Calculated properties

compound  case  functional  shortest Si-Ta bond length between adsorbate and surface [Å]
SiH4 adsorbed on bare Ta(110)  coverage 0.81 per nm², reacted: split into SiH (on Ta) and 3 × H (on Ta), 3 Si-H bonds opened  vdW-DF2  2.59